First-principles data

GW (G₀W₀@r2SCAN) run on scheelite-type yttrium orthotantalate finished: calculated energy band gap = 6.7 eV [experimental value: YTaO4 (phase not stated): optical gap = 5.0 eV (luminescence excitation spectrum)]
DFT-r2SCAN run on Na7Bi2Nb5O21 (R3) finished: calculated energy band gap = 2.2 eV
DFT-HSE06 run on thallium strontium zinc oxide (TlSr5Zn12O18) (Pm, monoclinic) finished: calculated energy band gap = 2.3 eV
DFT-HSE06 run on strontium cobalt nitride (Sr3CoN3) (P63/m, hexagonal) finished: calculated energy band gap = 1.1 eV
DFT-HSE06 run on orthorhombic perovskite SrTcO3 (Pnma, orthorhombic) finished: calculated energy band gap = 2.7 eV
r2SCAN+rVV10 run on terbium rhodium oxide (TbRhO3) (P21/m, monoclinic) (remark: 4f levels left out) finished: calculated energy band gap = 1.0 eV
DFT-HSE06 run on Cs2Ga(NH2)F4 (P21) finished: calculated energy band gap = 5.0 eV
an optimally tuned hybrid with spin-orbit coupling run on MgZnSi2P4 (I-4) finished: calculated energy band gap = 2.2 eV
DFT-HSE06 run on K2Li3GaSe4 (Ibam) finished: calculated energy band gap = 3.2 eV
DFT-r2SCAN run on Rb6K2Na3InAl4F24 (R-3m, rhombohedral) finished: calculated energy band gap = 4.3 eV
DFT-HSE06 run on Ti3WN6 (Ia-3) finished: calculated energy band gap = 1.6 eV
DFT-HSE06 run on indium telluride chloride (P213, cubic) finished: calculated energy band gap = 2.2 eV
DFT-r2SCAN run on Ba2ThZrO6 (P21/c) finished: calculated energy band gap = 4.5 eV
G0W0 with spin-orbit coupling run on ordered Mg0.8Zn0.2Se (R3m, rhombohedral) finished: calculated energy band gap = 3.5 eV
DFT-HSE06 run on barium tin sulfide (BaSnS2) (R-3, rhombohedral) finished: calculated energy band gap = 3.0 eV [experimental value: BaSnS2 (monoclinic, P21/c): band gap = 2.4 eV]
DFT-HSE06 run on K2Ge(PO4)2 (P-3, trigonal) finished: calculated energy band gap = 6.5 eV
DFT-HSE06 run on Ba2Sr2ZnSc2HfO8Te2 (I-4m2) finished: calculated energy band gap = 3.1 eV
DFT-HSE06 run on Sc2SeS2 (Immm) finished: calculated energy band gap = 2.1 eV
DFT-HSE06 run on LiGaAlO2N (Cmc21) finished: calculated energy band gap = 4.4 eV
DFT-r2SCAN run on sodium bismuth oxide (Na3BiO3) (I-43m, cubic) finished: calculated energy band gap = 3.4 eV
DFT-r2SCAN run on iron gallium aluminum selenide (FeGaAlSe4) (P3m1, trigonal) finished: calculated energy band gap = 0.6 eV
DFT-HSE06 run on LuMn2SiN (Cmcm, orthorhombic) finished: calculated energy band gap = 0.0 eV
DFT-HSE06 run on CoGaS3 (R3m) finished: calculated energy band gap = 2.0 eV
DFT-r2SCAN run on Rh-Au-Zn compound Rh2AuZn2 (Pmma, orthorhombic) finished: calculated energy band gap = 0.0 eV